Calculated properties

| compound | space group | system | theory | remark | result |
|---|---|---|---|---|---|
| Al3InP4 | P-43m, #215 | silver-for-indium substitution (AgIn), ordered alloy | DD-RSH-CAM | less sure for a partly filled d or f shell | (0/+) thermodynamic transition level above the valence band edge 0.34 eV; (0/+) thermodynamic transition level below the conduction band edge 2.21 eV; (−/0) thermodynamic transition level above the valence band edge 0.84 eV; (−/0) thermodynamic transition level below the conduction band edge 1.71 eV; (2−/−) thermodynamic transition level above the valence band edge 1.30 eV; (2−/−) thermodynamic transition level below the conduction band edge 1.25 eV |
| zinc-blende CdTe | - | native tellurium interstitial (Te(i)), net spin moment: 0 μB for charge +2, 1 μB for charge +1 | HISS | the same atoms are lower as another defect; one vibration describes it poorly; from an extrapolated curve; such values missed their lab check | S (q = +2, from the q = +1 geometry) 74 |
| alpha-quartz SiO2 | P3221, #154 | aluminum-sodium pair (Al(Si)–Na(i)), charge -1, spin 1/2, about C1 symmetry, nucleus: Al with 4 O at 1.71 to 1.78 Å, part of the defect, 3.24 Å from the atom with the most spin | DD-PBE0 on HSE06 geometries | this charge is never the stable one | ²⁷Al nuclear quadrupole coupling constant (NQCC) 6.82 MHz; spin density integrated over the atom's Voronoi cell 0.001 electrons |
| wurtzite GaN | P63mc, #186 | arsenic-zinc pair (AsN–ZnGa), charge 0, spin 1/2, about Cs symmetry, nucleus: N with 3 Ga at 1.92 to 1.93 Å and 1 Zn at 1.96 Å, 3.25 Å from the atom with the most spin, mean of 2 alike | r²SCAN on HSE06 geometries | in a test radical the isotropic part was over 25% off the all-electron value | ¹⁴N isotropic hyperfine coupling constant 8.99 MHz; nitrogen-14 anisotropic hyperfine parameter (A∥ − a)/2 4.04 MHz |
| gas-phase reaction between MoF5 and SiF2 yielding the insertion product Mo(SiF3)F4 | - | - | CCSD(T)//ωB97X-D3(BJ) | the same calculation in ωB97M-V missed its lab check on transition metals' reaction enthalpies | heat of reaction ΔH at 298 K -200.2 kJ/mol |
| initially clean ZrN(100) after O-for-N substitution at 4.8 nm⁻² | - | cell area 0.84 nm² | r²SCAN+rVV10 | from a provisional projection | arithmetic mean of the O-Zr ICOHP over added O atoms bonded to 5 Zr -2.53 eV; mean BO(O–Zr) by ICOBI, added O bonded to 5 Zr 0.33 |
| monoclinic HfO2 | - | vanadium-for-hafnium substitution, charge 0, spin 1/2, about C1 symmetry, nucleus: Hf with 7 O at 2.04 to 2.24 Å, 3.39 Å from the atom with the most spin | HSE06 hybrid DFT | hardly checked against measurements for such a metal; the isotropic part lacks core polarization | principal component of A(¹⁷⁷Hf) with the smallest absolute value 11.1 MHz; ¹⁷⁷Hf HFC principal value A_ii (second largest in magnitude) 11.4 MHz; hafnium-177 hyperfine interaction tensor eigenvalue farthest from zero 12.9 MHz |
| aqueous oxidation of the Si-H bond of SiH2(NH2)-H (a cluster model of hydrogen-rich nitride or polysilazane) by peracetic acid | - | 3 more waters included explicitly, 1 mol dm⁻³ etchant, oxidation proceeds stepwise | ωB97M-V/C-PCM//B3LYP-D4 | this method missed its lab check; the change with temperature is unreliable; probably overstates the barrier, as another protonated group would leave first | lg(k/s⁻¹) per bond from Eyring theory at 80 °C and c(etchant) = 1 mol/L 2.2 |
| elementary step HCOOH* ⟶ COOH* + H* on a Ru(0001) surface precovered with 4-isopropyltoluene at 0.6 nm⁻² | - | 1.59 nm² cell, cymene: p-cymene | rev-vdW-DF2 | this method missed its lab check on clean surfaces' barriers; any barrier to entering the layer is left out | TS energy vs. gas-phase reactant -0.53 eV |
| Rh | Fm-3m, #225 | [1-12] step on the (110) surface, single-layer height, without reconstruction | r²SCAN+rVV10 on rescaled PBEsol geometries | this method missed its lab check; not converged with the slab's thickness or the k-mesh; run without spin, though a magnetic state lies lower; sensitive to numerical error, as the lowest step costs so little | step energy per unit length normalized to that of the step along [1-10] 12.15 |
| amorphous In-Ga-Zn-O (In:Ga:Zn = 2:1:3) | - | O atom (neighbours Zn at 2.03 Å (which has 4 O), In at 2.10 Å (5 O), Zn at 2.17 Å (5 O), In at 2.17 Å (6 O); 3.36 Å from the defect) at an O vacancy (charge 0; the missing O was bonded to 2 In and 2 Zn; nearest metals Zn at 1.4 Å, In at 1.8 Å, Zn at 1.9 Å, In at 2.5 Å and In at 3.5 Å) | LAK with a full core hole on r²SCAN geometries | such values missed their lab check; a learned potential made the glass | O K-edge XAS onset shift vs. the same atom in the defect-free structure -0.41 eV; shift of the intensity-weighted mean energy of the O K-edge absorption vs. the same atom with the defect absent 0.12 eV |
| substitutional Cu (Ni site) at the (101) twin boundary of NiSi in the MnP structure | - | GB solute coverage = 0.99 atoms nm⁻² | r2SCAN meta-GGA | a lower structure may exist | d_min(Cu-Si) 2.31 Å; d_min(Cu-Ni) 2.54 Å; QTAIM (Bader) atomic charge of the Cu solute -0.05 e; normal expansion relative to the clean grain boundary 0.05 Å |
| Ti2CN | I41/amd, #141 | B bound to the Ti vacancy | PBEsol on rescaled r²SCAN geometries | not checked against measurements | log₁₀ c_v for 50% B trapping at 100 °C (c_v in vacancies per host atom) -58.7; log₁₀ c_v for 50% B trapping at 400 °C (c_v in vacancies per host atom) -32.8; log₁₀ c_v for 50% B trapping at 800 °C (c_v in vacancies per host atom) -20.7 |
| Al2Cu | I4/mcm, #140 | randomly distributed substitutional In on Al sites, 37% of Al sites, equivalent to 24.8 per 100 total lattice sites | DFT (PBEsol) | - | closest In···In contact 2.85 Å; smallest separation between any indium atom and its nearest copper neighbour 2.60 Å; smallest separation between any indium atom and its nearest aluminum neighbour 2.78 Å; closest Cu···Cu contact 2.43 Å; smallest separation between any copper atom and its nearest aluminum neighbour 2.48 Å; closest Al···Al contact 2.68 Å |
| the reaction Al(CH3)2Cl* → Al(CH3)Cl* + CH3* on Al/Ni-terminated NiAl(110) precovered with 8.5 CO per nm² | - | 0.94 nm² cell | rev-vdW-DF2 | this method missed its lab check on clean surfaces' barriers; the barrier may be too high, as the path starts above the reactants' lowest state; any barrier to entering the layer is left out | TS energy vs. gas-phase reactant 0.17 eV |
| aqueous conversion of [TiO(C3H3O4)(H2O)3]⁺ (distorted octahedral, singlet, ligand bound by 2 carboxyl O, protonated at carboxyl O) to [Ti(C3H3O4)(OH)2(H2O)3]⁺ (octahedral, singlet, ligand bound by 1 carboxyl O, protonated at carboxyl O) | - | balanced by liquid water; ligand, in any protonation state: malonate | r²SCAN-D4/SMD//B3LYP-D4 with no outer waters | not checked against measurements | ΔG⦵ at 25 °C -9.6 kJ/mol |
| Ti(C6H6)2/SiH3N(CH3)2 process 5 Ti(C6H6)2 (gas) + 3 SiH3N(CH3)2 (gas) -> Ti5Si3 (solid) + 10 C6H6 (gas) + 3 CH3NCH2 (gas) + 6 H2 (gas) | - | - | rev-vdW-DF2 | this method missed its lab check, putting depositions too far uphill | electronic energy of reaction -1.78 eV; reaction free energy at 200 °C with each gas at 1 bar -9.09 eV; reaction free energy at 300 °C with each gas at 1 bar -10.48 eV; reaction free energy at 400 °C with each gas at 1 bar -11.87 eV |
| gaseous PH2(SMe) | - | name: (methanethiolato)phosphine | G0W0@ωB97X-D3(BJ)//ωB97X-D3(BJ) | - | ionization energy of occupied level 1, counted from the highest, degenerate levels grouped 9.4 eV; ionization energy of occupied level 2, counted from the highest, degenerate levels grouped 10.1 eV; ionization energy of occupied level 3, counted from the highest, degenerate levels grouped 11.4 eV; ionization energy of occupied level 4, counted from the highest, degenerate levels grouped 13.8 eV; ionization energy of occupied level 5, counted from the highest, degenerate levels grouped 13.9 eV; ionization energy of occupied level 6, counted from the highest, degenerate levels grouped 15.3 eV |
| β-Si3N4(0001) with 6.0 NH2 and 6.0 NH per nm² | - | reaction N-SiH2(NMe2)* + NH3 → N-SiH2(NH2)* + HNMe2 (co-reactant's ligand exchange; following N-H* + SiH2(NMe2)2 → N-SiH2(NMe2)* + HNMe2; the grafted Si is bonded to one NH of the surface), 1.50 nm² cell | r²SCAN+rVV10 | - | ΔZPE‡ relative to the adsorbed pre-reaction complex -0.04 eV; change in zero-point energy from the separated reactants to the transition state -0.02 eV; ΔZPE_ads (pre-reaction state) 0.03 eV; zero-point vibrational energy (ZPVE) correction to the energy of reaction, from separated reactants to separated products 0.04 eV |
| gaseous WClBr | - | name: bromochlorotungsten | binary-encounter-Bethe (BEB) theory on G0W0 levels//ωB97X-D3(BJ) | not checked against measurements; a ground state's spin is unsure | peak value of the total electron ionisation cross-section Q_ion 13.9 Å²; electron energy at the peak of the ionisation cross section 62 eV |
| interstitial Mo in amorphous SrTiO3 | - | charge state q = 0, lowest-energy site per supercell, averaged over supercells | PBEsol on r²SCAN geometries | not checked against measurements; a learned potential made the glass | E_sol (ref. bulk Mo) 2.46 eV; E_sol vs. isolated Mo atom -4.66 eV |
| Si(110), with one H on each top Si atom | - | etch step (*Si)SiCl3 → *SiCl + SiCl2(g) (SiCl2 leaving; once the site has reacted with 2 HCl), 1.25 nm² cell | r²SCAN+rVV10 | not checked against measurements; may include the relief of strain in an etched pit; other bonds change too | ΔE_rxn to the adsorbed (pre-desorption) products -0.66 eV |
| amorphous In-Ga-Zn oxide (In:Ga:Zn = 3:1:1) | - | O atom (neighbours In at 2.12 Å (which has 5 O), In at 2.21 Å (4 O), In at 2.23 Å (6 O), In at 2.24 Å (6 O); 2.43 Å from the defect) at an O vacancy with one H 3.0 Å away (charge 0; as H on metal; the missing O was bonded to 2 In, 1 Ga and 1 Zn; the metals nearest to the vacant site are In at 2.0 Å, In at 2.1 Å, In at 2.5 Å, Zn at 2.6 Å and Ga at 3.2 Å) | r2SCAN meta-GGA | a learned potential made the glass; this form is never the stable one in HSE06 | local s spin magnetization inside the PAW sphere 0.007 electrons; p-projected spin density integrated over the atomic PAW sphere 0.068 electrons |
| bare tetragonal SrTiO3(001), TiO2-ended | - | etch step CHF3(g) → CHF2 (on 1 O and 1 Ti) + F (on 1 Ti) (CHF3 breaking its C-F bond), 1.21 nm² cell | HSE06-D3(BJ)//r²SCAN+rVV10 | not checked against measurements | activation energy from the adsorbed state 1.61 eV; transition state energy with respect to the separated reactants 1.06 eV; activation energy of the reverse reaction 3.35 eV; overall energy barrier (largest energy rise from any state to any later state) 1.61 eV |
| SiGe (F-43m) with Be on 1.56% of the Ge sites (3.7×10²⁰ cm⁻³) | - | ordered alloy, periodic array of neutral dopants, at the undoped r2SCAN lattice, no spin-orbit coupling | r2SCAN meta-GGA | the same calculation in HSE06 missed its lab check | calculated ΔE_g (undoped host, same hole density, jellium background) 0.016 eV; m*_h,opt of the undoped host at matched carrier density with jellium compensation 0.318 mₑ; unscreened free-carrier plasma energy of the dopant-free host under p-type jellium doping to the same carrier concentration 1.78 eV |
| SiCH3 on PF3-precovered (2.9 nm⁻²) Ni-terminated δ-Ni2Si(100), b<a<c | - | A = 1.05 nm² | rev-vdW-DF2 | this method missed its lab check on clean surfaces | E_f [CH4(g)/SiH4(g)/H2(g) reference] -0.74 eV; E_ads − E_ads(clean surface), positive if weaker 0.03 eV |
| Al2O3/Al0.25Ga0.75N(0001) | - | added F atom (bonded to 1 Al at 1.91 Å; 1.4 Å into the Al0.25Ga0.75N from the interface at the Ga face (0001) of Al0.25Ga0.75N) at an N vacancy with added F (charge +2; 1.4 Å into the Al0.25Ga0.75N from the interface at the Ga face (0001) of Al0.25Ga0.75N) in a stack | r²SCAN ΔSCF on HSE06 geometries | atoms' shifts narrowly missed their lab check; one small model of the interface; the glass has partly ordered | fluorine 1s core-electron binding energy (ref. Al0.25Ga0.75N VBM, single-line experimental calibration) 686.05 eV |
| zinc-blende GaAs | F-43m, #216 | palladium-for-gallium substitution (PdGa), lowest-energy configuration for each charge state | DD-r²SCAN | the spin is unsure | minimum eigenvalue of the elastic dipole tensor P(q = +1), electron chemical potential at the VBM (positive for a defect that expands the host) -3.1 eV; intermediate principal value of the elastic dipole tensor (positive = expansive) for charge state +1, Fermi level at the VBM 1.8 eV; P_max(q = +1, E_F = E_VBM), largest eigenvalue of the elastic dipole tensor (positive = expansion) 1.8 eV |
| wurtzite AlN | - | hafnium-for-aluminum substitution (HfAl), net spin moment: 1 μB for charge 0, 2 μB for charge -1 | DD-r²SCAN + one-dimensional multiphonon theory with HSE06 coupling | the spin is unsure; such values missed their lab check badly, and real capture can be far faster | direct multiphonon electron capture cross-section at 300 K, charge state 0 1e-14 cm² |
| amorphous SnO2 containing an H_i defect | - | independent structural model 6 with 156 atoms | HSE06 (relaxed in HSE06) | a learned potential made the glass; not checked against measurements; the RPA puts such levels lower in energy | (+1/-1) CTL below the CBM (minimum-energy site for each charge, hydridic H only at -1) -1.14 eV; E_CBM − ε(+1/-1), each charge state in its own ground-state site -0.50 eV |
| argutite (GeO2) | - | aluminum-aluminum pair (AlGe–AlGe), charge 0, spin 1, about Cs symmetry, nucleus: O with 2 Ge at 1.88 Å and 1 Al at 1.89 Å, 2.65 Å from the atom with the most spin, mean of 2 alike | HSE06 hybrid DFT | - | p-projected spin magnetization within the atom's PAW sphere 0.044 electrons |
| amorphous InGaZnO4 with 6.9 OH per nm² | - | C atom (bonded to H and 2 C; C-C 1.41 to 1.42 Å) of intact adsorbed Pt(MeCp)Me3, coverage 0.86 per nm² | HSE06 ΔSCF on r²SCAN+rVV10 geometries | its lab check passed, but had no case like this; one small patch, and a learned potential made the glass; the surface is metastable, as it has a lower form; partly dissociated, with a bond stretched by over 18%; a bond of the surface opens | C 1s BE (vs. E_vac of the adsorbate-free surface, one-point calibration to experiment) 289.02 eV |